Computed values

Task: estimate the DFT (PBEsol) result for Nb2C(10-10) (#164) (13.5 Å thin film).
Answer: mean nearest-neighbour (NN) spacing 2.151 Å, geometric slab thickness excluding atomic radii 12.07 Å and minimum interatomic distance 2.089 Å